Calculated properties

4H-silicon carbide, N_C-S_C associate, in its lowest form at each charge by HSE06 (remark: not checked against measurements) → hydrostatic strain-induced shift in formation energy for charge state q = 0 at ΔV/V = -1.5% 212 meV, hydrostatic strain-induced shift in formation energy for charge state q = 0 at ΔV/V = +1.5% -211 meV, strain-induced shift in formation energy under -2% in-plane biaxial strain on (001), charge state q = 0 557 meV, strain-induced shift in formation energy under +2% in-plane biaxial strain on (001), charge state q = 0 -863 meV, E_form(ε = -1%) − E_form(ε = 0), uniaxial σ ∥ [100], q = 0, lowest-energy orientation 69 meV, E_form(ε = +1%) − E_form(ε = 0), uniaxial σ ∥ [100], q = 0, lowest-energy orientation -180 meV
wurtzite GaN (space group P63mc), Ge on Ga's site next to Mg on Ga's site, in its lowest form at each charge by HSE06 (remark: not checked against measurements) → hydrostatic strain-induced shift in formation energy for charge state q = 0 at ΔV/V = -1.5% 27 meV, hydrostatic strain-induced shift in formation energy for charge state q = 0 at ΔV/V = +1.5% -28 meV, strain-induced shift in formation energy under -2% in-plane biaxial strain on (001), charge state q = 0 76 meV, strain-induced shift in formation energy under +2% in-plane biaxial strain on (001), charge state q = 0 -95 meV, E_form(ε = -1%) − E_form(ε = 0), uniaxial σ ∥ [100], q = 0, lowest-energy orientation 10 meV, E_form(ε = +1%) − E_form(ε = 0), uniaxial σ ∥ [100], q = 0, lowest-energy orientation -22 meV
rhombohedral lanthanum aluminum oxide, Mg_Al-Vac_Al associate, in its lowest form at each charge by HSE06 (remark: rough, as the host's stress is far from linear; the pair may not be bound; not checked against measurements) → change in defect formation energy at -1.5% volumetric strain under hydrostatic deformation, charge state -4, Fermi level at the VBM 330 meV, change in defect formation energy at +1.5% volumetric strain under hydrostatic deformation, charge state -4, Fermi level at the VBM -343 meV, strain-induced shift in formation energy under +2% in-plane biaxial strain on (001), q = -4, EF = E_VBM -1124 meV, ΔE_form (-1% strain, uniaxial stress ∥ [100], q = -4, EF at VBM, most stable orientation) -256 meV, ΔE_form (+1% strain, uniaxial stress ∥ [100], q = -4, EF at VBM, most stable orientation) -238 meV
zinc-blende GaAs (space group F-43m), Si on As's site next to Sn on Ga's site, in its lowest form at each charge by HSE06 → hydrostatic strain-induced shift in formation energy for charge state q = 0 at ΔV/V = -1.5% 64 meV, hydrostatic strain-induced shift in formation energy for charge state q = 0 at ΔV/V = +1.5% -62 meV, E_f(ε) − E_f(0) for charge state q = 0, biaxial strain ε = -2% in the (001) plane, most favorable orientation 99 meV, E_f(ε) − E_f(0) for charge state q = 0, biaxial strain ε = +2% in the (001) plane, most favorable orientation -94 meV, E_form(ε = -1%) − E_form(ε = 0), uniaxial σ ∥ [110], q = 0, lowest-energy orientation 23 meV, E_form(ε = +1%) − E_form(ε = 0), uniaxial σ ∥ [110], q = 0, lowest-energy orientation -24 meV